Simulation summary

At the r2SCAN+rVV10 level, TMSCl on clean RuO2(110) (associative (non-dissociative) adsorption at 0.85 nm⁻²) (remark: the slab's magnetism is unchecked; the slab's magnetism is probably much exaggerated; at best metastable, as a reacted form is lower in r2SCAN+rVV10) shows a net Bader charge of the adsorbate of 0.18 e, a Δφ upon adsorption of -1.14 eV and an adsorbate spin magnetic moment from Hirshfeld partitioning (absolute value) of 0.00 μ_B.

According to rev-vdW-DF2, the CH3C(N)NCCH2/Cu(111) adsorption system has a net Bader charge of the adsorbate of -0.96 e, a ΔΦ (after minus before adsorption) at one adsorbate per 0.9 nm² of -0.33 eV and a maximum harmonic vibrational wavenumber of the adsorbate of 3055 cm^-1.

According to r2SCAN+rVV10, CH4 adsorbed on hydroxylated wurtzite ZnO(10-10), with 3.0 terminal OH, 3.0 bridging OH and 3.0 H2O per nm² (coverage 0.75 per nm², intact) has a net Bader charge of the adsorbate of 0.00 e and a vacuum energy level shift on adsorption of -0.03 eV.

At the r2SCAN+rVV10 level, Me2NNH2 adsorbed on hydroxylated α-Al2O3(0001), with 15.3 bridging OH per nm² (associative (non-dissociative) adsorption at 0.73 nm⁻²) shows a net Bader charge of the adsorbate of 0.05 e and a vacuum energy level shift on adsorption of -0.37 eV.